First-principles data

Compound; Symmetry; Case; Theory; Remark; Surface energy [J/m2]
ScSbO4; I-4m2; (101) surface; r²SCAN; may be polar; 1.2
MgAs4; P21/c, no. 14; (100)-oriented surface; r²SCAN; -; 0.5
antiperovskite Ba3SnO; -; (110)-oriented surface; r²SCAN+rVV10; -; 0.7
ZnBeSiTe4; I-4; (101) surface; r²SCAN; -; 0.3